rev-vdW-DF2 on r2SCAN+rVV10 geometries predicts that one Pd atom on free-standing monolayer 1H-MoS2 with two S vacancies, one in each face and as close as they can be, at 6% biaxial tension (remark: the same calculation in r2SCAN+rVV10 missed its lab check) has a binding strength at the deepest site, measured from the isolated atom (positive if bound) of 4.40 eV, an energy at the penetration transition state, referenced to the free atom of -4.03 eV, an energy of the most strongly bound site measured from the adatom state on the pristine sheet of -1.72 eV and a transition-state energy of through-layer migration, adatom on the pristine layer as reference of -1.35 eV.
rev-vdW-DF2 on r2SCAN+rVV10 geometries gives single Sn atom on freestanding 1H-WSe2 monolayer with one Se vacancy in the top Se layer (remark: the same calculation in r2SCAN+rVV10 missed its lab check) a binding strength at the deepest site, measured from the isolated atom (positive if bound) of 3.08 eV, an energy at the penetration transition state, referenced to the free atom of 3.16 eV, an energy of the most strongly bound site measured from the adatom state on the pristine sheet of -2.11 eV and a transition-state energy of through-layer migration, adatom on the pristine layer as reference of 4.13 eV.
PBEsol on rescaled r2SCAN geometries gives the Mg_Cu-O_i pair in Cu (Fm-3m, No. 225) (separated by 1.90 Å, 4 host atoms adjacent to both, 5 Cu around O, 108-site supercell) (remark: not checked against measurements) a binding energy (positive for attraction) of 0.750 eV.
r2SCAN+rVV10 gives Ti adatom on a free-standing GaSe monolayer containing a single top-layer Se vacancy (remark: this method missed its lab check; a lower state that displaces an atom of the sheet isn't counted) a binding strength at the deepest site, measured from the isolated atom (positive if bound) of 4.58 eV, an energy at the most stable site relative to bulk Ti of 0.30 eV and an energy of the most strongly bound site measured from the adatom state on the pristine sheet of -3.44 eV.
r2SCAN+rVV10 gives one W atom on free-standing monolayer 1H-MoS2 with one S vacancy in the upper face, at 4% biaxial tension (remark: this method missed its lab check) a binding strength at the deepest site, measured from the isolated atom (positive if bound) of 5.75 eV, an energy at the penetration transition state, referenced to the free atom of -3.61 eV, an energy at the most stable site relative to bulk W of 2.61 eV, an energy relative to bulk W at the transition state for passing through of 4.75 eV, an energy of the most strongly bound site measured from the adatom state on the pristine sheet of -0.79 eV and a transition-state energy of through-layer migration, adatom on the pristine layer as reference of 1.34 eV.
r2SCAN+rVV10 gives one Al atom on defect-free freestanding single-layer 1H-MoS2 (remark: this method missed its lab check) a binding strength at the deepest site, measured from the isolated atom (positive if bound) of 1.57 eV, an energy at the penetration transition state, referenced to the free atom of 1.89 eV, an energy at the most stable site relative to bulk Al of 2.16 eV and an energy relative to bulk Al at the transition state for passing through of 5.62 eV.
r2SCAN+rVV10 gives isolated Li atom on free-standing monolayer h-BN with a four-atom hole (one N and its 3 neighbours) passivated by one H on each of its 6 rim atoms (remark: this method missed its lab check) a binding strength at the deepest site, measured from the isolated atom (positive if bound) of 0.31 eV, an energy at the penetration transition state, referenced to the free atom of 0.24 eV, an energy at the most stable site relative to bulk Li of 1.31 eV, an energy relative to bulk Li at the transition state for passing through of 1.86 eV, an energy of the most strongly bound site measured from the adatom state on the pristine sheet of -0.16 eV and a transition-state energy of through-layer migration, adatom on the pristine layer as reference of 0.38 eV.
rev-vdW-DF2 on r2SCAN+rVV10 geometries gives an isolated S atom on free-standing pristine single-layer 1H-WS2 (remark: barely checked against measurements) an E_bind at the global-minimum site (free-atom reference, bound states positive) of 1.98 eV.
rev-vdW-DF2 on r2SCAN+rVV10 geometries predicts that a single Pd atom on unsupported pristine monolayer hexagonal BN at 2% equibiaxial tensile strain (remark: the same calculation in r2SCAN+rVV10 missed its lab check) has a binding strength at the deepest site, measured from the isolated atom (positive if bound) of 1.20 eV and an energy at the penetration transition state, referenced to the free atom of 5.59 eV.
RPBE on rescaled r2SCAN geometries predicts that the complex of off-centre F_Al with one H interstitial in Al (Fm-3m, No. 225) (supercell size: 108 sites) (remark: not checked against measurements; takes r2SCAN's k-mesh correction, which is too large for this functional; may include binding to the vacancy beside F; the interaction reaches far, so further shells and periodic images may matter) has a binding energy E_b in the most energetically favorable arrangement identified (positive values indicate attraction) of 0.377 eV.
RPBE on r2SCAN+rVV10 geometries gives one Sr atom on a free-standing 1H-MoS2 sheet with an isolated Mo vacancy (remark: the same calculation in r2SCAN+rVV10 missed its lab check) a binding strength at the deepest site, measured from the isolated atom (positive if bound) of 4.10 eV, an energy at the penetration transition state, referenced to the free atom of -3.00 eV, an energy of the most strongly bound site measured from the adatom state on the pristine sheet of -3.56 eV and a transition-state energy of through-layer migration, adatom on the pristine layer as reference of -2.45 eV.
rev-vdW-DF2 on r2SCAN+rVV10 geometries gives one Ni atom on a free-standing 1H-MoS2 monolayer with a top-bottom S vacancy pair at the closest possible separation (remark: the same calculation in r2SCAN+rVV10 missed its lab check) a binding strength at the deepest site, measured from the isolated atom (positive if bound) of 4.17 eV and an energy of the most strongly bound site measured from the adatom state on the pristine sheet of -0.75 eV.
rev-vdW-DF2 on r2SCAN+rVV10 geometries predicts that one Sc atom on free-standing graphene with a six-atom hole (one ring) whose 6 rim atoms are replaced by O (remark: the same calculation in r2SCAN+rVV10 missed its lab check) has a binding strength at the deepest site, measured from the isolated atom (positive if bound) of 1.86 eV and an energy of the most strongly bound site measured from the adatom state on the pristine sheet of -0.31 eV.
r2SCAN+rVV10 gives Ti adatom on freestanding h-BN monolayer with a one-ring, six-atom pore, 6 rim atoms each bonded to one H (remark: this method missed its lab check) a binding strength at the deepest site, measured from the isolated atom (positive if bound) of 0.90 eV, an energy at the most stable site relative to bulk Ti of 3.98 eV and an energy of the most strongly bound site measured from the adatom state on the pristine sheet of -0.06 eV.
HSE06+rVV10 on r2SCAN+rVV10 geometries predicts that one V atom on free-standing graphene with a N-substituted C monovacancy (3 N atoms replacing the rim atoms) (remark: the same calculation in r2SCAN+rVV10 missed its lab check) has a binding strength at the deepest site, measured from the isolated atom (positive if bound) of 5.84 eV, an energy at the penetration transition state, referenced to the free atom of -2.96 eV, an energy of the most strongly bound site measured from the adatom state on the pristine sheet of -5.08 eV and a transition-state energy of through-layer migration, adatom on the pristine layer as reference of -2.20 eV.
RPBE on r2SCAN+rVV10 geometries gives one Cd atom on free-standing graphene with a six-atom hole (one ring) whose 6 rim atoms are replaced by N (remark: the same calculation in r2SCAN+rVV10 missed its lab check) a binding strength at the deepest site, measured from the isolated atom (positive if bound) of 0.90 eV and an energy of the most strongly bound site measured from the adatom state on the pristine sheet of -1.02 eV.
HSE06+rVV10 on r2SCAN+rVV10 geometries predicts that one Fe atom on a free-standing 1H-MoS2 sheet missing one complete MoS_6 trigonal prism (remark: the same calculation in r2SCAN+rVV10 missed its lab check; the empty opening is metastable) has a binding strength at the deepest site, measured from the isolated atom (positive if bound) of 5.26 eV and an energy of the most strongly bound site measured from the adatom state on the pristine sheet of -4.23 eV.
HSE06+rVV10 on r2SCAN+rVV10 geometries predicts that one W atom on a free-standing 1H-MoSe2 monolayer with a top-bottom Se vacancy pair at the closest possible separation (remark: the same calculation in r2SCAN+rVV10 missed its lab check) has a binding strength at the deepest site, measured from the isolated atom (positive if bound) of 5.78 eV, an energy at the penetration transition state, referenced to the free atom of -3.50 eV, an energy of the most strongly bound site measured from the adatom state on the pristine sheet of -4.21 eV and a transition-state energy of through-layer migration, adatom on the pristine layer as reference of -1.94 eV.
r2SCAN+rVV10 predicts that single Mn atom on freestanding 1H-MoTe2 monolayer with one Te vacancy in the top Te layer (remark: this method missed its lab check) has a binding strength at the deepest site, measured from the isolated atom (positive if bound) of 3.77 eV, an energy at the most stable site relative to bulk Mn of -0.32 eV and an energy of the most strongly bound site measured from the adatom state on the pristine sheet of -2.92 eV.
HSE06+rVV10 on r2SCAN+rVV10 geometries gives one Ti atom on a free-standing 1H-MoTe2 sheet with an isolated Mo vacancy (remark: the same calculation in r2SCAN+rVV10 missed its lab check) a binding strength at the deepest site, measured from the isolated atom (positive if bound) of 9.32 eV and an energy of the most strongly bound site measured from the adatom state on the pristine sheet of -7.49 eV.
rev-vdW-DF2 on r2SCAN+rVV10 geometries gives one Li atom on suspended single-layer 1T-HfSe2 with a closest-spaced pair of V_Se, one per face (remark: the same calculation in r2SCAN+rVV10 missed its lab check; the empty opening is metastable) a binding strength at the deepest site, measured from the isolated atom (positive if bound) of 2.32 eV, an energy at the penetration transition state, referenced to the free atom of -1.36 eV, an energy of the most strongly bound site measured from the adatom state on the pristine sheet of 0.35 eV and a transition-state energy of through-layer migration, adatom on the pristine layer as reference of 1.31 eV.
r2SCAN+rVV10 gives one Cs atom on free-standing monolayer 1H-MoSe2 with two Se vacancies, one in each face and as close as they can be (remark: this method missed its lab check) a binding strength at the deepest site, measured from the isolated atom (positive if bound) of 2.97 eV, an energy at the penetration transition state, referenced to the free atom of 2.42 eV, an energy at the most stable site relative to bulk Cs of -2.19 eV, an energy relative to bulk Cs at the transition state for passing through of 3.20 eV, an energy of the most strongly bound site measured from the adatom state on the pristine sheet of -1.14 eV and a transition-state energy of through-layer migration, adatom on the pristine layer as reference of 4.26 eV.
RPBE on rescaled r2SCAN geometries predicts that the H_i-N_i defect pair in Ta (Im-3m, No. 229) (108-site supercell, H–N distance 2.13 Å, 3 shared host neighbors, H coordinated by 4 Ta and N by 6 Ta) (remark: not checked against measurements) has a binding energy (positive for attraction) of -0.458 eV.
rev-vdW-DF2 on r2SCAN+rVV10 geometries predicts that one Fe atom on free-standing monolayer 1T-ZrS2 with two S vacancies, one in each face and as close as they can be (remark: the same calculation in r2SCAN+rVV10 missed its lab check; the empty opening is metastable) has a binding strength at the deepest site, measured from the isolated atom (positive if bound) of 4.16 eV, an energy at the penetration transition state, referenced to the free atom of -2.98 eV, an energy of the most strongly bound site measured from the adatom state on the pristine sheet of 0.08 eV and a transition-state energy of through-layer migration, adatom on the pristine layer as reference of 1.25 eV.